Calculated properties

1. α-Al$_{2}$O$_{3}$ in R$\bar{3}$c, W on the Al site ($\mathrm{W_{Al}}$), under the most favourable growth conditions for the dopant, Δμ_W = 0 eV and Δμ_Al = -3.49 eV relative to the elemental phases: r2SCAN with HSE06 band edges (remark: an unsure finite-size correction; not checked against measurements) formation energy E$_{f}$ of the defect with charge +3 for a Fermi level at the top of the valence band -6.61 eV
2. Hf at the coincidence interface of Ru(0001) with β-Si3N4(0001), one solute atom per 1.58 nm², matched at 25:3 surface cells, rotated by 30°, Si3N4 strained by 2.6% and 2.6%: r²SCAN (remark: this method missed its lab check; an idealized interface, with no sites tried inside the Si3N4; the fracture surfaces are metastable; includes a transfer of charge that parted faces wouldn't have) change in ideal work of separation per segregant atom, Rice-Wang thermodynamic model, segregant on the Si$_{3}$N$_{4}$ fracture surface (negative if embrittling) 0.35 eV, ΔW$_{sep}$ (solute on the Si$_{3}$N$_{4}$ fracture surface) 0.04 J/m2
3. additional He atom in a-Ti$_{35}$Si$_{22}$N$_{43}$, mean of the values at each cell's most stable position: r²SCAN (remark: a most stable site has a host atom moved to another place, and a lower one may have been missed; a lowest site has an imaginary mode, so a lower one may exist; a learned potential made the glass) closest host-atom distance from He 2.48 angstrom, coordination number of He 9.7
4. Ni(acac)2 adsorbed on Al/Ni-terminated NiAl(110) precovered with 1.8 CH3CH(CH2)CH3 per nm², 1.64 nm² cell, acac: acetylacetonate: rev-vdW-DF2 Bader net charge Q$_{ads}$ -0.94 e, adsorption-induced work function shift Δφ -0.45 eV, maximum harmonic vibrational wavenumber of the adsorbate 3116 1/cm
5. Ti$_{2}$AlN in P6$_{3}$/mmc, migration of the Pd interstitial: r²SCAN QTAIM charge of Pd in the ground-state configuration -3.09 e, magnetic moment of the palladium atom in the minimum-energy configuration 0 μB, defect relaxation volume in the ground state 14.7 Å³, shortest Pd-Al distance in the lowest-energy state 2.24 angstrom, shortest Pd-Ti distance in the lowest-energy state 2.82 angstrom
6. amorphous 2:3:1 indium-gallium-zinc oxide, O atom (neighbours Ga at 1.94 Å (which has 5 O), Ga at 2.06 Å (5 O), In at 2.23 Å (5 O), In at 2.37 Å (6 O)), undefected host, quenched structure no. 8, broadening width 1 eV, energies corrected to reproduce the experimental peak in ZnO: LAK with a full core hole on r2SCAN geometries (remark: such values missed their lab check; a learned potential made the glass) photon energy at which the O K-edge absorption cross section first reaches 0.25 Mb 532.09 eV, centre of gravity of the oxygen K-edge X-ray absorption spectrum over 528–548 eV 538.49 eV, O K-edge XAS peak position (1st of 2 peaks) 533.8 eV, position of the 2nd of 2 oxygen K-edge absorption peaks 540.8 eV
7. TiSi$_{2}$(001) (Strukturbericht C54, clean surface), surface Ti atom (bonded to 6 Si, and to O, Cl and Mo of the adsorbate; 0.1 Å above the adsorbate-free surface's top heavy atom) beside reacted MoOCl4 (split into Cl2Mo (on Si and Ti), O (on Si and Ti) and 2 × Cl (on Ti)), coverage 0.64 × 10¹⁴ cm⁻²: r2SCAN ΔSCF on r2SCAN+rVV10 geometries (remark: its lab check passed, but had no case like this; the thin slab distorts; the surface is metastable, as it has a lower form; its calibration, in a metal, may not carry over; other products may be lower) Ti 2p3/2 binding energy (referenced to the Fermi level, calibrated to one measured line) 454.12 eV
8. monoclinic HfO$_{2}$ in P2$_{1}$/c, Rh interstitial ($\mathrm{Rh_{i}}$), lowest-energy structure taken separately for each charge: r²SCAN (remark: not checked against measurements) lowest principal value of the elastic dipole tensor for q = +1, E$_{F}$ = E$_{VBM}$ (positive = expansive) 5.8 eV, median eigenvalue of P$_{ij}$ for q = +1 and E$_{F}$ = E$_{v}$ (positive = lattice expansion) 12.0 eV, highest principal component of the elastic dipole tensor, P$_{max}$ (charge state +1, Fermi level at the valence band maximum, positive for expansion of the host) 18.5 eV